At the PBEsol level, PtZn₄Ag₄ (Cm) (remark: doubtful: the cell and its end members may not have kept one structure) shows an enthalpy of mixing ΔH_mix from the I4/mmm end members PtZn₈ and PtAg₈ of -53.75 meV/atom.